## Sr3Au4Ge4 in Immm, orthorhombic
r2SCAN results
unscreened Drude plasma frequency ħω_p: 3.95 eV
smallest principal Drude plasma energy ħω_p: 3.37 eV
energy of the lowest plasmon mode: 12.43 eV
fraction of incident sunlight absorbed by an opaque specimen: 46 %
light transmittance τv of a 10 nm layer: 37 %
hyperbolic bandwidth: 0.22 eV

## Y6C2NS3 in C2/m, monoclinic
r2SCAN results
unscreened Drude plasma frequency ħω_p: 3.45 eV
smallest principal Drude plasma energy ħω_p: 3.21 eV
energy of the lowest plasmon mode: 1.17 eV
interband threshold energy Eib: 1.43 eV
width of the transparent region above the plasmon frequency: 0.26 eV
fraction of incident sunlight absorbed by an opaque specimen: 67 %